Formula & Space group & Case & Functional & Remark & Result & observed \\
\hline
hexagonal yttrium gold oxide YAuO2 & P6_3/mmc & - & r2SCAN meta-GGA & - & volume 16.5 Å³ per atom & - \\
tetragonal Ag2CdSiS4 & I-42m & - & r²SCANh & - & volume 22.3 Å³ per atom & - \\
KZn2(BO3)Br2 & R32 & - & r2SCAN meta-GGA & - & r2SCAN-BTE κl ∥ a at 300 K 1.30 W/m·K; κph(300 K) parallel to b from the Peierls–Boltzmann equation at the r²SCAN level 1.30 W/m·K; lattice thermal conductivity κL in the c direction at 300 K from the phonon BTE with the r2SCAN functional 0.68 W/m·K; cutoff MFP giving half of the total lattice thermal conductivity at 300 K by the BTE with the r2SCAN meta-GGA 6.9 nm; mean κ_lat at 300 K with no phonon–isotope scattering (r2SCAN phonon BTE) 1.10 W/m·K; four-phonon scattering fraction for heat-carrying modes at 300 K from the Boltzmann transport equation with r2SCAN 39.0 % & - \\
Ba3SiO5 & I4/mcm & - & DD-r²SCANH with spin-orbit coupling & - & theoretical VBM–CBM gap 6.20 eV & - \\
Hf4RhHg & P4/mmm & - & r2SCAN meta-GGA & - & compression modulus 137 GPa & - \\
trigonal Nb3SBr4Cl3 & P3m1 & carriers: electrons & PBEsol, with HSE06's band energies & - & mobility of electrons along the most favourable axis, calculated with full matrix elements 4 cm² V⁻¹ s⁻¹; electron mobility perpendicular to the c axis in a tetragonal, trigonal or hexagonal crystal 2 cm² V⁻¹ s⁻¹; electron mobility along the c axis of a tetragonal, trigonal or hexagonal crystal 4 cm² V⁻¹ s⁻¹; electron weighted mobility μw (mobility × DOS mass^(3/2)) 33 cm² V⁻¹ s⁻¹; electron transport lifetime τtr 5 fs; absolute value of the Seebeck coefficient S at n = 10¹⁸ cm⁻³ (n-type, same model) 660 μV/K & - \\
monoclinic TiMo(PO4)3 & Cc & gap: HSE06, wavelength: 1266, pitch: 570, height: 632 & Meep, on r²SCAN with the gap of HSE06 & - & metalens zone efficiency at 1266 nm 22.2 % & - \\
rhombohedral potassium manganese oxide K3Mn2O8 & R-3m & - & r²SCAN+U & the magnetic order is undecided & largest site-resolved magnetic moment 0.49 μ_B; saturation magnetic polarisation Js 0.06 T; unsigned degree of spin polarisation at EF 100 %; energy of the lowest non-ferromagnetic order relative to the ferromagnetic state 1 meV per magnetic atom & - \\
orthorhombic vanadium nickel phosphide VNi2P3 & Pmc2_1 & - & r2SCAN meta-GGA & - & formation energy -0.59 eV per atom & - \\
α-Ti & P6_3/mmc & (20-21) surface & r2SCAN meta-GGA & - & E_vac − EF 3.89 eV & Ti (P63/mmc): work function 4.1 eV (polycrystal, preferred literature value) \\
Ca6N3I2Br & P-3m1 & - & r2SCAN meta-GGA & - & magnetic moment per atom 0.00 μB per atom & - \\
Mn3(BO3)2 & Pnnm & - & derived from displacements and Berry phases for the dielectric response (r²SCAN+U) & - & lowest polar phonon frequency 107 cm⁻¹ & - \\